Simulation summary

Compound  Space group  Case  Functional  Remark  Result
beta-NbNO  -  F-for-O substitution, 1 of 8 replaced  SevenNet-0 (machine-learned potential)  -  substitution energy -0.48 eV
antifluorite beryllium carbide  -  P-for-C substitution, 1 of 8 replaced  WC  -  computed widest gap near the Fermi level 0.465 eV; computed gap between filled and empty levels 0.000 eV
ordered Hf0.5Zr0.5Se2  C2/m, #12  -  r²SCAN+D3(BJ)  -  volume 25.3 Å³/atom
rock-salt GaN  Fm-3m  neutral N vacancy, 32-atom cell  GGA-PBE  -  mean outward shift of the defect site's first shell of neighbours 0.027 Å; largest shift of a host atom 0.027 Å
WC-type molybdenum phosphide  -  (11-20) facet, 8.0 Å thick film  PET-OMat-S (machine-learned potential)  -  surface energy 2.30 J/m2
Ca3Hg2  P4/mbm  (100) surface, 16.7 Å film  GGA-PBEsol  -  density of states within about 0.2 eV of the Fermi level 0.711 states/eV per atom
As1 Br1 Sb4 Te4  -  Mg-for-Sb substitution (site 4 of 4) in a sheet, Mg doping level: 12.5%  r²SCAN  doubtful  work function 5.52 eV
LiAg2  P2/m  (001) surface, 6.7 Å film  LDA  -  computed band gap 0.00 eV
MnP-type NiSi  Pnma  As substituting for Si, 12.5% As  GGA-PBEsol  -  density of states within about 0.4 eV of the Fermi level 0.314 states/eV per atom
manganese monogermanide  P2_13, #198  (001) facet, 9.2 Å thick film  LDA  -  magnetic moment 0.79 μB/atom
In2GaAlO6  R3  -  HSE06@PBE  -  computed widest gap near the Fermi level 3.482 eV; computed gap between filled and empty levels 3.482 eV
Zn3F2Br4  I4/mmm  -  LDA  -  electron effective mass 0.26 m_e
potassium phosphide  P6_3/mmc, #194  (0001) facet, 9.7 Å thick film  PET-OMat-S (machine-learned potential)  -  surface energy 0.19 J/m2
Al12 W1  Im-3, #204  (001) facet, 3.8 Å thick film  GGA-PBEsol  -  surface energy 1.38 J/m2
ordered Ge0.5Si0.5O2  Cc, #9  (010) facet, 4.4 Å thick film  GGA-PBEsol  -  electron affinity 4.29 eV
Br1 Cd1 N1 Zn1  R3m, #160  (11-20) facet, 5.2 Å thick film  GGA-PBE  -  computed smallest direct gap 1.003 eV
LiInO2  I41/amd  (110) surface, 7.7 Å film  TPSS  -  electron affinity 3.61 eV
Ge1 O4 Zr1  Cmmm, #65  -  HSE06@PBE  -  computed band gap 3.21 eV
CdI2-type platinum diselenide  -  -  optB88-vdW  -  density of states within about 0.4 eV of the Fermi level 0.248 states/eV per atom
Ni3 Sb1  Pmmn, #59  (100) facet, 6.4 Å thick film  GGA-PBE  -  work function 4.62 eV
Ga2 Sc1 Zr1  Pmmm, #47  (110) facet, 7.2 Å thick film  GGA-PBEsol  -  work function 4.06 eV
marcasite iron ditelluride  Pnnm, #58  neutral vacant Fe site, 24-atom host supercell  HSE03  -  largest spin moment on one atom 1.764 μB
iron monoboride  Cmcm, #63  (001) facet, 8.9 Å thick film  PET-OMat-S (machine-learned potential)  -  surface energy 3.03 J/m2
thallium tetrachlorozincate  P2_1, #4  -  GGA-PBE  -  volume 32.0 Å³/atom